Crystal; Case; Method; Remark; Result
interstitial H in amorphous InGaZnO4 of low density (5.24 g/cm³); mean over sites; r²SCAN + transition-state theory; "a learned potential made the glass; not checked against measurements"; "log10 of the lowest-barrier hop's rate per second (charge +1, the proton moves to another O, at 100 °C) 4.4; log10 of the lowest-barrier hop's rate per second (charge +1, the proton moves to another O, at 250 °C) 6.8; log10 of the lowest-barrier hop's rate per second (charge +1, the proton moves to another O, at 400 °C) 8.2"
a-In-Ga-Zn-O (In:Ga:Zn = 3:1:1) containing an H_i defect; averaged over sites; HSE06 + transition-state theory with r²SCAN prefactors; "a learned potential made the glass; not checked against measurements; only 6 of 32 sites gave a value; a larger cell would probably lower r2SCAN's barrier at most sites"; "log10 of the lowest-barrier hop's rate per second (charge -1, from H on metal to a hydroxyl, at 100 °C) 4.0; log10 of the lowest-barrier hop's rate per second (charge -1, from H on metal to a hydroxyl, at 250 °C) 6.6; log10 of the lowest-barrier hop's rate per second (charge -1, from H on metal to a hydroxyl, at 400 °C) 8.1"
O vacancy binding two H atoms in amorphous In-Zn-O (In:Zn = 5:1); averaged over sites; DD-PBE0 + transition-state theory with r²SCAN prefactors; "a learned potential made the glass; not checked against measurements; a larger cell would probably lower r2SCAN's barrier at some sites"; "log10 of the lowest-barrier hop's rate per second (charge 0, from two H on metals to one H on metal and a hydroxyl, at 100 °C) 0.0; log10 of the lowest-barrier hop's rate per second (charge 0, from two H on metals to one H on metal and a hydroxyl, at 250 °C) 3.8; log10 of the lowest-barrier hop's rate per second (charge 0, from two H on metals to one H on metal and a hydroxyl, at 400 °C) 5.9"
O vacancy with two H inside, in amorphous InGaZnO (cation ratio In:Ga:Zn = 1:3:2); averaged over sites; r²SCAN + transition-state theory; "a learned potential made the glass; not checked against measurements"; "log10 of the lowest-barrier hop's rate per second (charge 0, H moves among the metals, at 100 °C) 5.5; log10 of the lowest-barrier hop's rate per second (charge 0, H moves among the metals, at 250 °C) 7.0; log10 of the lowest-barrier hop's rate per second (charge 0, H moves among the metals, at 400 °C) 8.5"
hydrogen interstitial (H_i) in amorphous In-Zn oxide with In:Zn = 1:1; averaged over sites; DD-PBE0 + transition-state theory with r²SCAN prefactors; "a learned potential made the glass; not checked against measurements; in r2SCAN it would probably ionise first at some sites; a larger cell would probably lower r2SCAN's barrier at some sites"; "log10 of the lowest-barrier hop's rate per second (charge -1, H moves among the metals, at 100 °C) 2.2; log10 of the lowest-barrier hop's rate per second (charge -1, H moves among the metals, at 250 °C) 5.3; log10 of the lowest-barrier hop's rate per second (charge -1, H moves among the metals, at 400 °C) 7.0"
an O vacancy in amorphous Ga-Zn oxide (Ga:Zn = 1:5); mean over sites; DD-PBE0 + transition-state theory with r²SCAN prefactors; "a learned potential made the glass; not checked against measurements"; "log10 of the lowest-barrier hop's rate per second (charge +2, the vacancy moves, at 100 °C) 2.1; log10 of the lowest-barrier hop's rate per second (charge +2, the vacancy moves, at 250 °C) 5.3; log10 of the lowest-barrier hop's rate per second (charge +2, the vacancy moves, at 400 °C) 7.0"
O vacancy binding two H atoms in amorphous In-Zn-O (In:Zn = 1:3); averaged over sites; HSE06 + transition-state theory with r²SCAN prefactors; "a learned potential made the glass; not checked against measurements; in r2SCAN it would probably ionise first at some sites; a larger cell would probably lower r2SCAN's barrier at most sites"; "log10 of the lowest-barrier hop's rate per second (charge 0, from two H on metals to H2, at 100 °C) -2.8; log10 of the lowest-barrier hop's rate per second (charge 0, from two H on metals to H2, at 250 °C) 1.8; log10 of the lowest-barrier hop's rate per second (charge 0, from two H on metals to H2, at 400 °C) 4.4"
interstitial H in amorphous In-Ga-Zn oxide (In:Ga:Zn = 1:1:2); mean over sites; DD-PBE0 + transition-state theory with r²SCAN prefactors; "a learned potential made the glass; not checked against measurements; in r2SCAN it would probably ionise first at some sites"; "log10 of the lowest-barrier hop's rate per second (charge -1, H moves among the metals, at 100 °C) 2.4; log10 of the lowest-barrier hop's rate per second (charge -1, H moves among the metals, at 250 °C) 5.5; log10 of the lowest-barrier hop's rate per second (charge -1, H moves among the metals, at 400 °C) 7.2"
interstitially incorporated H2 molecule in amorphous indium-gallium oxide (In:Ga molar ratio of 2:1); averaged over sites bordering voids; DD-PBE0 + transition-state theory with r²SCAN prefactors; "a learned potential made the glass; not checked against measurements"; "log10 of the lowest-barrier hop's rate per second (charge 0, H2 moves to another place, at 100 °C) -4.1; log10 of the lowest-barrier hop's rate per second (charge 0, H2 moves to another place, at 250 °C) 0.6; log10 of the lowest-barrier hop's rate per second (charge 0, H2 moves to another place, at 400 °C) 3.2"
interstitial H in amorphous In-Ga-Zn oxide (In:Ga:Zn = 4:2:3); mean over sites; HISS + transition-state theory with r²SCAN prefactors; "a learned potential made the glass; not checked against measurements; only 10 of 24 sites gave a value; a larger cell would probably lower r2SCAN's barrier at most sites"; "log10 of the lowest-barrier hop's rate per second (charge -1, from H on metal to a hydroxyl, at 100 °C) -4.2; log10 of the lowest-barrier hop's rate per second (charge -1, from H on metal to a hydroxyl, at 250 °C) 0.8; log10 of the lowest-barrier hop's rate per second (charge -1, from H on metal to a hydroxyl, at 400 °C) 3.6"
a-In-Ga-Zn-O (In:Ga:Zn = 2:1:3) containing an H_i defect; averaged over sites; HSE06 + transition-state theory with r²SCAN prefactors; "a learned potential made the glass; not checked against measurements"; "log10 of the lowest-barrier hop's rate per second (charge +1, the proton moves to another O, at 100 °C) 6.6; log10 of the lowest-barrier hop's rate per second (charge +1, the proton moves to another O, at 250 °C) 8.3; log10 of the lowest-barrier hop's rate per second (charge +1, the proton moves to another O, at 400 °C) 9.4"
interstitial H in amorphous Ga-Zn oxide (Ga:Zn = 2:1); mean over sites; HSE06 + transition-state theory with r²SCAN prefactors; "a learned potential made the glass; not checked against measurements"; "log10 of the lowest-barrier hop's rate per second (charge +1, the proton moves to another O, at 100 °C) 4.8; log10 of the lowest-barrier hop's rate per second (charge +1, the proton moves to another O, at 250 °C) 7.1; log10 of the lowest-barrier hop's rate per second (charge +1, the proton moves to another O, at 400 °C) 8.4"
one H atom captured by and sitting in an O vacancy of amorphous In2O3; averaged over sites; DD-PBE0 + transition-state theory with r²SCAN prefactors; "a learned potential made the glass; not checked against measurements; in r2SCAN it would probably ionise first at some sites"; "log10 of the lowest-barrier hop's rate per second (charge +1, from H on metal to a hydroxyl, at 100 °C) -2.4; log10 of the lowest-barrier hop's rate per second (charge +1, from H on metal to a hydroxyl, at 250 °C) 2.0; log10 of the lowest-barrier hop's rate per second (charge +1, from H on metal to a hydroxyl, at 400 °C) 4.5"
interstitial H in amorphous In-Zn oxide (In:Zn = 1:2); mean over sites; HSE06 + transition-state theory with r²SCAN prefactors; "a learned potential made the glass; not checked against measurements"; "log10 of the lowest-barrier hop's rate per second (charge +1, the proton moves to another O, at 100 °C) 3.6; log10 of the lowest-barrier hop's rate per second (charge +1, the proton moves to another O, at 250 °C) 6.4; log10 of the lowest-barrier hop's rate per second (charge +1, the proton moves to another O, at 400 °C) 7.9"
hydrogen interstitial (H_i) in amorphous In-Ga oxide with In:Ga = 3:1; averaged over sites; DD-PBE0 + transition-state theory with r²SCAN prefactors; "a learned potential made the glass; not checked against measurements; in r2SCAN it would probably ionise first at some sites"; "log10 of the lowest-barrier hop's rate per second (charge -1, H moves among the metals, at 100 °C) 3.2; log10 of the lowest-barrier hop's rate per second (charge -1, H moves among the metals, at 250 °C) 5.9; log10 of the lowest-barrier hop's rate per second (charge -1, H moves among the metals, at 400 °C) 7.5"
O vacancy binding two H atoms in amorphous Ga-Zn-O (Ga:Zn = 1:1); averaged over sites; HSE06 + transition-state theory with r²SCAN prefactors; "a learned potential made the glass; not checked against measurements"; "log10 of the lowest-barrier hop's rate per second (charge 0, from two H on metals to one H on metal and a hydroxyl, at 100 °C) -6.7; log10 of the lowest-barrier hop's rate per second (charge 0, from two H on metals to one H on metal and a hydroxyl, at 250 °C) -1.1; log10 of the lowest-barrier hop's rate per second (charge 0, from two H on metals to one H on metal and a hydroxyl, at 400 °C) 2.1"
an O vacancy holding one H in amorphous In-Ga-Zn oxide (In:Ga:Zn = 1:1:4); mean over sites; DD-PBE0 + transition-state theory with r²SCAN prefactors; "a learned potential made the glass; not checked against measurements; in r2SCAN it would probably ionise first at some sites"; "log10 of the lowest-barrier hop's rate per second (charge +1, H moves among the metals, at 100 °C) -11.6; log10 of the lowest-barrier hop's rate per second (charge +1, H moves among the metals, at 250 °C) -4.5; log10 of the lowest-barrier hop's rate per second (charge +1, H moves among the metals, at 400 °C) -0.5"
an O vacancy holding two H in amorphous In-Ga oxide (In:Ga = 1:2); mean over sites; HSE06 (relaxed in HSE06) + transition-state theory with r²SCAN prefactors; "a learned potential made the glass; not checked against measurements; a larger cell would probably lower r2SCAN's barrier at some sites"; "log10 of the lowest-barrier hop's rate per second (charge 0, from two H on metals to one H on metal and a hydroxyl, at 100 °C) -3.2; log10 of the lowest-barrier hop's rate per second (charge 0, from two H on metals to one H on metal and a hydroxyl, at 250 °C) 1.5; log10 of the lowest-barrier hop's rate per second (charge 0, from two H on metals to one H on metal and a hydroxyl, at 400 °C) 4.1"
H_O (one H on an O site) in amorphous In-Sn-Zn oxide with In:Sn:Zn = 3:1:2; averaged over sites; HISS + transition-state theory with r²SCAN prefactors; "a learned potential made the glass; not checked against measurements; in r2SCAN it would probably ionise first at some sites"; "log10 of the lowest-barrier hop's rate per second (charge +1, H moves among the metals, at 100 °C) -8.5; log10 of the lowest-barrier hop's rate per second (charge +1, H moves among the metals, at 250 °C) -2.3; log10 of the lowest-barrier hop's rate per second (charge +1, H moves among the metals, at 400 °C) 1.1"
an O vacancy holding two H in amorphous In-Zn oxide (In:Zn = 2:1); mean over sites; HSE06 (relaxed in HSE06) + transition-state theory with r²SCAN prefactors; "a learned potential made the glass; not checked against measurements; in r2SCAN it would probably ionise first at some sites"; "log10 of the lowest-barrier hop's rate per second (charge 0, H moves among the metals, at 100 °C) 1.0; log10 of the lowest-barrier hop's rate per second (charge 0, H moves among the metals, at 250 °C) 4.4; log10 of the lowest-barrier hop's rate per second (charge 0, H moves among the metals, at 400 °C) 6.4"
hydrogen interstitial (H_i) in amorphous Ga-Zn oxide with Ga:Zn = 1:2; averaged over sites; DD-PBE0 + transition-state theory with r²SCAN prefactors; "a learned potential made the glass; not checked against measurements; in r2SCAN it would probably ionise first at some sites"; "log10 of the lowest-barrier hop's rate per second (charge -1, H moves among the metals, at 100 °C) 2.1; log10 of the lowest-barrier hop's rate per second (charge -1, H moves among the metals, at 250 °C) 5.3; log10 of the lowest-barrier hop's rate per second (charge -1, H moves among the metals, at 400 °C) 7.1"
a-In-Ga-Zn-O (In:Ga:Zn = 3:1:2) containing an H_i defect; averaged over sites; r²SCAN + transition-state theory; "a learned potential made the glass; not checked against measurements"; "log10 of the lowest-barrier hop's rate per second (charge +1, the proton moves to another O, at 100 °C) 4.5; log10 of the lowest-barrier hop's rate per second (charge +1, the proton moves to another O, at 250 °C) 6.9; log10 of the lowest-barrier hop's rate per second (charge +1, the proton moves to another O, at 400 °C) 8.3"
an O vacancy holding two H in amorphous In-Ga-Zn oxide (In:Ga:Zn = 1:2:1); mean over sites; DD-PBE0 + transition-state theory with r²SCAN prefactors; "a learned potential made the glass; not checked against measurements"; "log10 of the lowest-barrier hop's rate per second (charge 0, H moves among the metals, at 100 °C) 3.8; log10 of the lowest-barrier hop's rate per second (charge 0, H moves among the metals, at 250 °C) 6.3; log10 of the lowest-barrier hop's rate per second (charge 0, H moves among the metals, at 400 °C) 7.8"
an interstitial H2 molecule in amorphous In-Ga-Zn oxide (In:Ga:Zn = 2:2:1); mean over sites beside voids; HISS + transition-state theory with r²SCAN prefactors; "a learned potential made the glass; not checked against measurements"; "log10 of the lowest-barrier hop's rate per second (charge 0, from H2 to one H on metal and a hydroxyl, at 100 °C) 2.3; log10 of the lowest-barrier hop's rate per second (charge 0, from H2 to one H on metal and a hydroxyl, at 250 °C) 5.1; log10 of the lowest-barrier hop's rate per second (charge 0, from H2 to one H on metal and a hydroxyl, at 400 °C) 6.6"
a-In-Ga-Zn-O (In:Ga:Zn = 5:1:6) containing an H_i defect; averaged over sites; HSE06 + transition-state theory with r²SCAN prefactors; "a learned potential made the glass; not checked against measurements; in r2SCAN it would probably ionise first at some sites"; "log10 of the lowest-barrier hop's rate per second (charge -1, H moves among the metals, at 100 °C) 2.5; log10 of the lowest-barrier hop's rate per second (charge -1, H moves among the metals, at 250 °C) 5.6; log10 of the lowest-barrier hop's rate per second (charge -1, H moves among the metals, at 400 °C) 7.2"
O vacancy with two H inside, in amorphous InGaZnO (cation ratio In:Ga:Zn = 1:3:6); averaged over sites; HISS + transition-state theory with r²SCAN prefactors; "a learned potential made the glass; not checked against measurements; a larger cell would probably lower r2SCAN's barrier at some sites"; "log10 of the lowest-barrier hop's rate per second (charge 0, from two H on metals to H2, at 100 °C) -7.1; log10 of the lowest-barrier hop's rate per second (charge 0, from two H on metals to H2, at 250 °C) -1.3; log10 of the lowest-barrier hop's rate per second (charge 0, from two H on metals to H2, at 400 °C) 2.0"
O vacancy with two H inside, in amorphous InGaZnO (cation ratio In:Ga:Zn = 1:4:1); averaged over sites; r²SCAN + transition-state theory; "a learned potential made the glass; not checked against measurements"; "log10 of the lowest-barrier hop's rate per second (charge 0, from two H on metals to one H on metal and a hydroxyl, at 100 °C) 0.2; log10 of the lowest-barrier hop's rate per second (charge 0, from two H on metals to one H on metal and a hydroxyl, at 250 °C) 3.9; log10 of the lowest-barrier hop's rate per second (charge 0, from two H on metals to one H on metal and a hydroxyl, at 400 °C) 6.0"
O vacancy with two H inside, in amorphous InGaZnO (cation ratio In:Ga:Zn = 10:1:1); averaged over sites; HSE06 (relaxed in HSE06) + transition-state theory with r²SCAN prefactors; "a learned potential made the glass; not checked against measurements; in r2SCAN it would probably ionise first at some sites"; "log10 of the lowest-barrier hop's rate per second (charge 0, H moves among the metals, at 100 °C) -0.2; log10 of the lowest-barrier hop's rate per second (charge 0, H moves among the metals, at 250 °C) 3.5; log10 of the lowest-barrier hop's rate per second (charge 0, H moves among the metals, at 400 °C) 5.6"
a-In-Ga-Zn-O (In:Ga:Zn = 5:1:3) containing an H_i defect; averaged over sites; DD-PBE0 + transition-state theory with r²SCAN prefactors; "a learned potential made the glass; not checked against measurements; in r2SCAN it would probably ionise first at some sites; a larger cell would probably lower r2SCAN's barrier at some sites"; "log10 of the lowest-barrier hop's rate per second (charge -1, H moves among the metals, at 100 °C) 2.7; log10 of the lowest-barrier hop's rate per second (charge -1, H moves among the metals, at 250 °C) 5.7; log10 of the lowest-barrier hop's rate per second (charge -1, H moves among the metals, at 400 °C) 7.3"
single H substituting for one O in amorphous In–Zn oxide of composition In:Zn = 1:5; averaged over sites; r²SCAN + transition-state theory; "a learned potential made the glass; not checked against measurements"; "log10 of the lowest-barrier hop's rate per second (charge +1, H moves among the metals, at 100 °C) -3.2; log10 of the lowest-barrier hop's rate per second (charge +1, H moves among the metals, at 250 °C) 1.5; log10 of the lowest-barrier hop's rate per second (charge +1, H moves among the metals, at 400 °C) 4.1"
interstitial H2 molecule in 4:1:1 amorphous In-Ga-Zn oxide (ratio In:Ga:Zn); averaged over sites bordering voids; HSE06 + transition-state theory with r²SCAN prefactors; "a learned potential made the glass; not checked against measurements"; "log10 of the lowest-barrier hop's rate per second (charge 0, H2 moves to another place, at 100 °C) -1.0; log10 of the lowest-barrier hop's rate per second (charge 0, H2 moves to another place, at 250 °C) 2.8; log10 of the lowest-barrier hop's rate per second (charge 0, H2 moves to another place, at 400 °C) 4.9"
O vacancy with two H inside, in amorphous InGaZnO (cation ratio In:Ga:Zn = 3:2:1); averaged over sites; HSE06 (relaxed in HSE06) + transition-state theory with r²SCAN prefactors; "a learned potential made the glass; not checked against measurements; in r2SCAN it would probably ionise first at some sites"; "log10 of the lowest-barrier hop's rate per second (charge 0, from two H on metals to one H on metal and a hydroxyl, at 100 °C) -3.8; log10 of the lowest-barrier hop's rate per second (charge 0, from two H on metals to one H on metal and a hydroxyl, at 250 °C) 1.0; log10 of the lowest-barrier hop's rate per second (charge 0, from two H on metals to one H on metal and a hydroxyl, at 400 °C) 3.7"